Calculated properties

Q: What does DFT (r2SCAN) give for zinc blende AlN with Y on 25% of the cation sites (stress-free, one quasi-random Al36Y12N48 cell) (remark: not checked against measurements)?
A: The energy relative to the wurtzite phase is -65.1 meV per formula unit.